Simulation summary

With phonons alone in PBEsol, at 300 K, we obtain for LiIrPtGa (F-43m) an electron mean free path at room temperature of 36.2 nm.
With phonons alone in PBEsol, at 300 K, we obtain for ScNi2Zn (Fm-3m) an electron mean free path at room temperature of 5.1 nm.
Calculations on LiPd3H2 (Cmmm) with phonons alone in PBEsol, at 300 K yield an electron mean free path at room temperature of 11.5 nm.
With phonons alone in PBEsol, at 300 K, we obtain for YCoGa2 (Cmcm) an electron mean free path at room temperature of 2.7 nm.
Calculations on Hf2Se (P63/mmc) with phonons alone in PBEsol, at 300 K yield an electron mean free path at room temperature of 5.2 nm.
With phonons alone in PBEsol, at 300 K, we obtain for Pd2BeZn (P4/mmm) an electron mean free path at room temperature of 25.2 nm.
With phonons alone in PBEsol, at 300 K, we obtain for Na2AlSi (P4/nmm) an electron mean free path at room temperature of 27.0 nm.
Calculations on rock-salt lanthanum monoselenide (Fm-3m) with phonons alone in r²SCAN, at 300 K yield an electron mean free path at room temperature of 5.8 nm.
Calculations on LiPd (P-6m2) with phonons alone in r²SCAN, at 300 K yield an electron mean free path at room temperature of 41.8 nm.
With phonons alone in PBEsol, at 300 K, we obtain for Ni3InGa2 (P6/mmm) an electron mean free path at room temperature of 12.6 nm.
Calculations on zirconium diarsenide (ZrAs2) (P4/nmm) with phonons alone in PBEsol, at 300 K yield an electron mean free path at room temperature of 8.1 nm.
With phonons alone in PBEsol, at 300 K, we obtain for TiSiS (P4/nmm) an electron mean free path at room temperature of 12.9 nm.
With phonons alone in PBEsol, at 300 K, we obtain for Ta2CrRu (Fm-3m) an electron mean free path at room temperature of 27.2 nm.
With phonons alone in PBEsol, at 300 K, we obtain for RbAlSn (P4/nmm) an electron mean free path at room temperature of 8.7 nm.
With phonons alone in PBEsol, at 300 K, we obtain for Ta2AuN (P-6m2) an electron mean free path at room temperature of 10.5 nm.
With phonons alone in PBEsol, at 300 K, we obtain for titanium(III) nitride (TiN) an electron mean free path at room temperature of 4.4 nm.
Calculations on TcRh5 (P4/mmm) with phonons alone in PBEsol, at 300 K yield an electron mean free path at room temperature of 6.4 nm.
With phonons alone in PBEsol, at 300 K, we obtain for Pt2CuAg (R-3m) an electron mean free path at room temperature of 26.7 nm.
With phonons alone in PBEsol, at 300 K, we obtain for ScAg2Al (Fm-3m) an electron mean free path at room temperature of 8.2 nm.
Calculations on KCu4S3 (P4/mmm) with phonons alone in PBEsol, at 300 K yield an electron mean free path at room temperature of 4.6 nm.
Calculations on Ta2ReTc (Fm-3m) with phonons alone in PBEsol, at 300 K yield an electron mean free path at room temperature of 46.3 nm.
Calculations on ZrTl (P4/mmm) with phonons alone in PBEsol, at 300 K yield an electron mean free path at room temperature of 8.9 nm.
With phonons alone in PBEsol, at 300 K, we obtain for YNiPO (P4/nmm) an electron mean free path at room temperature of 5.5 nm.
With phonons alone in PBEsol, at 300 K, we obtain for SrIr3B2 (P6/mmm) an electron mean free path at room temperature of 20.3 nm.